Crystal & Symmetry & Functional & Result \\
\hline
NaMnSi$_{2}$O$_{6}$ clinopyroxene & - & HSE06 & calculated VBM–CBM gap 3.03 eV \\
Ga4GeAs2Se & I-42m & r2SCAN+rVV10 & formation energy from the elements -0.39 eV atom⁻¹ \\